At the r2SCAN+U level, tetragonal F5ORb3V (I4mm) shows a hole mass (in the ab plane) of 25 m_e.
According to r2SCAN, cubic B6Mg4O12S (I-43m) has a field gradient Vzz (S) of 0.00 ×10²¹ V/m².
At the r2SCAN level, Rh5Ir7 (C2/m) shows a reflectance (450 nm) of 74 %, a reflectance (550 nm) of 76 %, a reflectance (633 nm) of 79 % and a reflectance (650 nm) of 80 %.
At the r2SCAN level, monoclinic CoLa8PtRh2 (P2/m) shows a states at Fermi level with spin-orbit coupling of 0.79 per eV per atom and a cohesive energy with spin-orbit coupling of 4.75 eV/atom.